Compound	System	Theory	Remark	Result
free pair of neutral zinc and indium atoms	lowest electronic state found, head-on collision, by centre-of-mass energy	scalar-relativistic Hartree-Fock	not checked against measurements	distance of closest approach (at 1000 eV) 0.628 Å; distance of closest approach (at 3000 eV) 0.4538 Å
hydroxylated monoclinic ZrO2(-111), with 4.5 bridging OH per nm²	reaction O-H* + MoO2Cl2 → O-MoO2Cl* + HCl at a full inhibitor layer of acetic acid (bound by AcOH + OH* → C2H3O2* + H2O; 4.5 per nm²), less one molecule per cell,, 1.33 nm² cell, gas at 10 Pa	transition-state theory on HSE06-D3(BJ)//r2SCAN+rVV10	not checked against measurements; with estimated vibrations	Arrhenius activation energy of the reaction from the adsorbed state (400 °C) 1.22 eV; log10 of the rate constant of the reaction from the adsorbed state in s⁻¹ (400 °C) 4.1; log10 of the reaction probability per collision (400 °C) 0.0
electron-impact ion-pair formation from gas-phase NH2I giving NHI⁺ and H⁻	-	PBE0-D3(BJ)//ωB97X-D3(BJ)	not checked against measurements; a ground state's spin is unsure	thermochemical threshold energy at 0 K 12.83 eV
W(110)/wz-Al0.67Sc0.33N(0001)/W(110) heterostructure under short-circuit conditions	6 cation planes thick, ordered alloy with zigzag chains of the rarer cation, bcc W strained to fit the film, abrupt single-domain model	r2SCAN+rVV10	this method missed its lab check; the film is so thin that its interfaces distort its middle; includes any change in the interface's bonding	change in the electron barrier on polarization switching (pointing away from the electrode minus toward it) -0.62 eV; change in the electron barrier on polarization switching (pointing away from the electrode minus toward it, scaled to a thick film) -0.58 eV; effective screening length -0.024 Å